Computed values

Formula & Symmetry & Method & Result \\
\hline
In$_3$Rh$_7$ & C2/m & r2SCAN & unscreened Drude plasma energy 3.34 eV; smallest principal Drude plasma energy ħω_p 2.71 eV; localised surface plasmon Q factor (−ε$_1$/ε$_2$) for 633 nm light 0.50; solar absorptivity of the opaque material 31 %; visible light transmission (VLT) through a 10 nm film 19 %; width of the hyperbolic frequency range 0.00 eV \\
ScMgIn2 & Cmcm & r2SCAN & unscreened Drude plasma energy 4.22 eV; smallest principal Drude plasma energy ħω_p 4.06 eV; lowest plasmon energy ħω_pl 12.28 eV; localised surface plasmon Q factor (−ε$_1$/ε$_2$) for 633 nm light 0.15; solar absorptivity of the opaque material 39 %; visible light transmission (VLT) through a 10 nm film 20 % \\
PdRhY$_2$ & P4/mmm & r2SCAN & unscreened Drude plasma energy 5.58 eV; smallest principal Drude plasma energy ħω_p 5.44 eV; lowest plasmon energy ħω_pl 11.23 eV; localised surface plasmon Q factor (−ε$_1$/ε$_2$) for 633 nm light 0.57; solar absorptivity of the opaque material 40 %; visible light transmission (VLT) through a 10 nm film 45 % \\
Ag$_3$Ca$_4$Pd & P4/mmm & r2SCAN & unscreened Drude plasma energy 5.64 eV; smallest principal Drude plasma energy ħω_p 5.39 eV; lowest plasmon energy ħω_pl 10.28 eV; localised surface plasmon Q factor (−ε$_1$/ε$_2$) for 633 nm light 1.4; solar absorptivity of the opaque material 28 %; visible light transmission (VLT) through a 10 nm film 51 % \\
N$_5$OTi$_6$ & C2/m & r2SCAN & unscreened Drude plasma energy 4.88 eV; smallest principal Drude plasma energy ħω_p 4.03 eV; lowest plasmon energy ħω_pl 12.44 eV; localised surface plasmon Q factor (−ε$_1$/ε$_2$) for 633 nm light 2.0; solar absorptivity of the opaque material 24 %; visible light transmission (VLT) through a 10 nm film 51 % \\
AuGa$_2$Ti & Cmcm & r2SCAN & unscreened Drude plasma energy 2.81 eV; smallest principal Drude plasma energy ħω_p 2.17 eV; lowest plasmon energy ħω_pl 13.88 eV; solar absorptivity of the opaque material 43 %; visible light transmission (VLT) through a 10 nm film 19 %; width of the hyperbolic frequency range 0.00 eV \\
AlCo$_2$La & P6$_3$/mmc & r2SCAN & unscreened Drude plasma energy 3.83 eV; smallest principal Drude plasma energy ħω_p 3.20 eV; lowest plasmon energy ħω_pl 12.54 eV; localised surface plasmon Q factor (−ε$_1$/ε$_2$) for 633 nm light 0.40; solar absorptivity of the opaque material 41 %; visible light transmission (VLT) through a 10 nm film 32 % \\
BaGa$_4$Pd$_2$Pt & R$\bar{3}$m & r2SCAN & unscreened Drude plasma energy 4.85 eV; smallest principal Drude plasma energy ħω_p 2.52 eV; lowest plasmon energy ħω_pl 12.15 eV; localised surface plasmon Q factor (−ε$_1$/ε$_2$) for 633 nm light 0.46; solar absorptivity of the opaque material 39 %; visible light transmission (VLT) through a 10 nm film 39 % \\
BaGeZn & P6$_3$/mmc & r2SCAN & unscreened Drude plasma energy 1.87 eV; smallest principal Drude plasma energy ħω_p 1.14 eV; lowest plasmon energy ħω_pl 10.65 eV; solar absorptivity of the opaque material 57 %; visible light transmission (VLT) through a 10 nm film 40 %; width of the hyperbolic frequency range 0.00 eV \\
AgCuSc$_4$ & F$\bar{4}$3m & r2SCAN & unscreened Drude plasma energy 1.26 eV; lowest plasmon energy ħω_pl 12.20 eV; localised surface plasmon Q factor (−ε$_1$/ε$_2$) for 633 nm light 0.06; solar absorptivity of the opaque material 44 %; visible light transmission (VLT) through a 10 nm film 25 %; mean interband ε″ (800–2500 nm) 36 \\
Co$_2$TaTe$_6$ & C2/m & r2SCAN+rVV10 & unscreened Drude plasma energy 1.58 eV; smallest principal Drude plasma energy ħω_p 1.00 eV; lowest plasmon energy ħω_pl 18.36 eV; solar absorptivity of the opaque material 53 %; visible light transmission (VLT) through a 10 nm film 31 %; width of the hyperbolic frequency range 0.00 eV \\
Cu$_4$GaTe$_5$ & R3m & r2SCAN+rVV10 & unscreened Drude plasma energy 3.64 eV; smallest principal Drude plasma energy ħω_p 2.05 eV; lowest plasmon energy ħω_pl 15.35 eV; solar absorptivity of the opaque material 52 %; visible light transmission (VLT) through a 10 nm film 73 %; width of the hyperbolic frequency range 0.00 eV \\
AlGeTe$_3$ & Cmc2$_1$ & r2SCAN+rVV10 & unscreened Drude plasma energy 2.12 eV; smallest principal Drude plasma energy ħω_p 1.49 eV; lowest plasmon energy ħω_pl 16.50 eV; solar absorptivity of the opaque material 64 %; visible light transmission (VLT) through a 10 nm film 47 %; width of the hyperbolic frequency range 0.00 eV \\
Al$_2$Ga$_9$In$_3$ & Immm & r2SCAN & unscreened Drude plasma energy 6.86 eV; smallest principal Drude plasma energy ħω_p 6.13 eV; lowest plasmon energy ħω_pl 13.16 eV; localised surface plasmon Q factor (−ε$_1$/ε$_2$) for 633 nm light 1.7; solar absorptivity of the opaque material 13 %; visible light transmission (VLT) through a 10 nm film 8 % \\
Zr6NbAl5 & P2/m & r2SCAN & unscreened Drude plasma energy 2.43 eV; smallest principal Drude plasma energy ħω_p 2.27 eV; lowest plasmon energy ħω_pl 16.20 eV; localised surface plasmon Q factor (−ε$_1$/ε$_2$) for 633 nm light 0.05; solar absorptivity of the opaque material 41 %; visible light transmission (VLT) through a 10 nm film 20 % \\
Sc$_3$Zr & P$\bar{6}$m2 & r2SCAN & unscreened Drude plasma energy 2.93 eV; smallest principal Drude plasma energy ħω_p 2.56 eV; lowest plasmon energy ħω_pl 7.78 eV; solar absorptivity of the opaque material 44 %; visible light transmission (VLT) through a 10 nm film 22 %; width of the hyperbolic frequency range 0.00 eV \\